DFT results

We ran rMS-RPBEl on Fe3Ni in Immm (at 2 GPa) and found that its density of states within about 0.2 eV of the Fermi energy is 0.818 states/eV per atom, its average band velocity magnitude at EF is 3.229 10⁵ m/s, its spin polarization around the Fermi energy is -58.77 % and its largest on-site spin moment is 2.701 Bohr magnetons.
When TiRh3 in Pm-3m (ε_biax = +1.2% in the (110) plane) is calculated with DFT-PBEsol (remark: doubtful: the k-mesh, or the interpolation on it, may be too coarse), the density of states within about 0.2 eV of the Fermi energy is 0.950 states/eV per atom.
When Ti5NbC3 in P31m is calculated with DFT-PBEsol, the density of states within about 0.2 eV of the Fermi energy is 0.867 states/eV per atom, the elastic stiffness coefficient c11 is 355.5 GPa, the elastic stiffness coefficient c12 is 61.88 GPa, the elastic stiffness coefficient c13 is 63.38 GPa, the elastic stiffness coefficient c33 is 288.7 GPa and the elastic stiffness coefficient c44 is 9.39 GPa.
When Ge2Ga2Te5 in P-3m1 is calculated with MN15-L, the density of states within about 0.2 eV of the Fermi energy is 0.323 states/eV per atom.
When Li7Cu in Cmmm (+1.5% shear strain between [010] and [100]) is calculated with HISS, the density of states within about 0.2 eV of the Fermi energy is 0.367 states/eV per atom, the elastic strain energy is 0.185 meV atom⁻¹ and the shearing stress is 0.186 GPa.
We ran r2SCAN+D3(BJ) on AlSe2 in P-3m1 and found that its density of states within about 0.2 eV of the Fermi energy is 0.623 states/eV per atom, its average band velocity magnitude at EF is 5.429 10⁵ m/s and its total energy with respect to the P1 structure is 110.2 meV atom⁻¹.
We ran PBEsol+SOC on YFeGa in P4/nmm and found that its density of states within about 0.2 eV of the Fermi energy is 0.814 states/eV per atom.
We ran HSE03 on Ca2Pd6B in Fm-3m and found that its density of states within about 0.2 eV of the Fermi energy is 0.165 states/eV per atom.
When MoRu3 in Pmm2 is calculated with DFT-PBEsol, the density of states within about 0.2 eV of the Fermi energy is 0.901 states/eV per atom and the average band velocity magnitude at EF is 4.606 10⁵ m/s.
We ran r2SCAN-L on Ir2Co7Ni in P3m1 and found that its density of states within about 0.2 eV of the Fermi energy is 0.931 states/eV per atom, its spin polarization around the Fermi energy is -34.10 % and its largest on-site spin moment is 1.775 Bohr magnetons.
We ran v2-sregTM on rutile-type TaO2 and found that its density of states within about 0.2 eV of the Fermi energy is 0.395 states/eV per atom.
We ran DFT-PBEsol on CuAuSn8 in C222 (ε_biax = +0.8% in the (010) plane) (remark: doubtful) and found that its density of states within about 0.2 eV of the Fermi energy is 0.458 states/eV per atom.
When Au2Zn3Ga3 in R32 is calculated with DFT-HSE06, the density of states within about 0.2 eV of the Fermi energy is 0.133 states/eV per atom.
When Sn3Se4Te2 in P3m1 is calculated with DFT-r2SCAN, the density of states within about 0.2 eV of the Fermi energy is 0.470 states/eV per atom.
We ran DFT (LDA) on B2 IrAl in Pm-3m (under biaxial strain of +1.5% in the (111) plane, other dimensions fixed) and found that its density of states within about 0.2 eV of the Fermi energy is 0.339 states/eV per atom, its elastic strain energy is 10.62 meV atom⁻¹ and its average in-plane stress (tensile positive) is 8.392 GPa.
When 3R-Nb2CS2 ([11-20] axis strained uniaxially by +1.6%) is calculated with vdW-DF2, the density of states within about 0.2 eV of the Fermi energy is 0.344 states/eV per atom.